Computed values

compound, symmetry, case, method, remark, result
MgGa2SnAs4, No. 121, "vacancy on the As sublattice, defect formation energy minimized over growth conditions", r2SCAN+rVV10 with HSE06 band edges, -, formation energy with Fermi level at valence band top (charge +3) 2.35 eV; formation energy with Fermi level at valence band top (charge +2) 1.94 eV; formation energy with Fermi level at valence band top (charge +1) 1.42 eV; formation energy with Fermi level at valence band top (charge 0) 2.28 eV; formation energy with Fermi level at valence band top (charge -1) 3.19 eV; formation energy with Fermi level at valence band top (charge -2) 4.52 eV
BaMgO2, No. 129, vacancy on the Ba sublattice, r2SCAN with HSE06 band edges, further charges may be stable, zero phonon line (electron capture at charge -1) 3.06 eV
CaFe2Ti2(PO4)6, No. 146, "(01-12) facet, CaO (out of CaO3) termination above O and, on the other side, 2 O (out of CaO3) termination above O", r2SCAN meta-GGA, -, mean surface energy 0.66 J/m²; filled surface states above valence top 0.37 eV; mean tensile surface stress averaged over directions 0.3 N/m
zircon-type hafnium silicate, -, "interstitial Fe (Fe_i) diffusion, charge state 0, unpaired electrons: 2", CCSD(T) embedded in RPA+, The program warned of embedding_open_shell_cut; this method missed its lab check, migration barrier (along [0 0 1]) 0.44 eV
HoCuAl, No. 189, "(0001) facet, Ho3Cu termination above Cu2Al3", r2SCAN meta-GGA, -, work function 3.23 eV
Rb2Co3S4, No. 72, "(112) facet, S termination above Rb, from the bulk band edges", r2SCAN meta-GGA, -, electron affinity 3.45 eV
low-temperature monoclinic bismuth phosphate, -, "Bi-site Zr, defect formation energy minimized over growth conditions", r2SCAN with HSE06 band edges, further charges may be stable, formation energy with Fermi level at valence band top (charge +1) -2.28 eV
Ga1.875Sb0.125O3, C2/m, random alloy, r2SCAN meta-GGA, -, mixing energy 37.9 meV/atom; interaction parameter 1.616 eV per shared site; density 5.93 g/cm³; volume above Vegard's law 0.3 %